Compound  Space group  System  Method  Result
MgZnO2 (magnesium zinc oxide)  Pmmn  -  PBEsol  lowest optical phonon at the zone centre (negative if imaginary) 132.2 cm⁻¹; mean electronic relative permittivity 4.099; long-wavelength refractive index (mean over directions) 2.025
TaHfSi2C4  P3m1  -  PET-OMat-S (machine-learned potential)  lowest optical phonon at the zone centre (negative if imaginary) 47.55 cm⁻¹
Sc5AsS4  Immm  -  MACE-MPA-0 (machine-learned potential)  lowest optical phonon at the zone centre (negative if imaginary) 85.96 cm⁻¹
NiSi2  Fm-3m  +1.5% biaxial strain in the (001) plane, other dimensions held  SevenNet-l3i5 (machine-learned potential)  lowest optical phonon at the zone centre (negative if imaginary) 234.1 cm⁻¹
AuBSe2  I-42d  -  PBEsol  lowest optical phonon at the zone centre (negative if imaginary) -26.58 cm⁻¹
FeS2 (iron(II) disulfide)  Pnnm  constrained to the FeSe2 lattice  r2SCAN  lowest optical phonon at the zone centre (negative if imaginary) 156.9 cm⁻¹
GeH3Cl (chlorogermane)  Cmc2_1  under 2 GPa  HSE06+D3  lowest optical phonon at the zone centre (negative if imaginary) 55.98 cm⁻¹
La2SbTe  Fd-3m  -  PET-MAD-S 1.6 (machine-learned potential)  lowest optical phonon at the zone centre (negative if imaginary) 34.51 cm⁻¹
tetragonal calcium titanate perovskite  -  uniaxial strain ε = +0.75% along [110]  PBEsol  lowest optical phonon at the zone centre (negative if imaginary) -111.1 cm⁻¹
ZnMg4SeTe4  I-4m2  -  PET-OMAD-S (machine-learned potential)  lowest optical phonon at the zone centre (negative if imaginary) 33.31 cm⁻¹
Cs2Rb2Mg4Sb3As  I4mm  -  PET-OMAD-S (machine-learned potential)  lowest optical phonon at the zone centre (negative if imaginary) 46.58 cm⁻¹
C5H5N3O  P-1  -  r2SCAN+D3(BJ)  lowest optical phonon at the zone centre (negative if imaginary) 54.44 cm⁻¹